DFT results

compound  symmetry  system  method  remark  electron-phonon coupling strength λ  electronic MFP λ_e (T = 300 K) [nm]
Zr-Mg-Al compound Zr2MgAl  Cmmm  -  DFT (r2SCAN)  -  0.359  5.644
HfCuSn  F-43m  on the lattice of HfIrSn  DFT-PBEsol  -  0.451  4.474
Si5C  Imm2  -  DFT-PBEsol  doubtful  0.190  13.06
WVCN  P3m1  ε_[11-20] = +1.6%, uniaxial  DFT-PBEsol  doubtful  0.119  15.65
HfTaNbSi6  P2  -  DFT (r2SCAN)  -  0.254  16.42
NbRuCu4  F-43m  -  DFT (r2SCAN)  -  0.233  6.995
Ti6O  Cmmm  -  DFT (r2SCAN)  -  0.380  3.554
magnesium gallium nitride Mg6Ga2N  Fm-3m  -  DFT (r2SCAN)  -  0.453  8.247
magnesium yttrium oxide MgY3O  Pmmm  -  DFT (r2SCAN)  -  0.412  4.662
NbIn  P21/m  -  DFT (r2SCAN)  -  0.241  10.30
Sc-Ni-Ga compound ScNi4Ga  Cmmm  -  DFT (r2SCAN)  -  0.215  9.336
Cu-Al compound CuAl3  Pmmn  -  DFT-PBEsol  -  0.353  18.04